Calculated properties

## rutile titanium(IV) oxide, Vac(O), charge +2, atom: Ti with 5 O at 1.78 to 1.93 Å, 2.3 Å from the defect
HSE06 ΔSCF on r2SCAN geometries results
remark: such values missed their lab check, which had only other elements
Ti 2p core-level shift (CLS) referenced to the ideal bulk crystal: -0.36 eV